Computed values

GaAl₃B₄N₈ (Cm), carbon incorporated on the nitrogen sublattice (site 3 of 8), substituted fraction x = 1/16 by PBEsol -> substitution energy 4.58 eV
WZnAl₂ (I4̄m2), tantalum incorporated on the tungsten sublattice, substituted fraction x = 1/9 by r2SCAN -> substitution energy -0.26 eV
YAuSi (P31m), silver incorporated on the gold sublattice, substituted fraction x = 1/9 by mBEEF (remark: doubtful: it includes the strain energy of another functional's geometry) -> substitution energy 0.67 eV
Nb₂GaC MAX phase, sulfur incorporated on the carbon sublattice, substituted fraction x = 1/8 by SevenNet-0 (machine-learned potential) -> substitution energy -0.09 eV
IrO2 (P42/mnm), Na substituting for Ir, 1 in 8 by rMS-RPBEl -> substitution energy -0.65 eV
Au₂In (Cmc2₁), cadmium incorporated on the indium sublattice, substituted fraction x = 1/12 by r2SCAN+SOC (remark: doubtful: it includes the strain energy of another functional's geometry) -> substitution energy 0.11 eV
BaMg₆Sn₂ (P4/mmm), silver incorporated on the magnesium sublattice (14-fold site), substituted fraction x = 1/24 by SevenNet-l3i5 (machine-learned potential) -> substitution energy -0.20 eV
InAl₂BP₄ (C2), gallium incorporated on the boron sublattice, substituted fraction x = 1/6 by HSE06 -> substitution energy -2.35 eV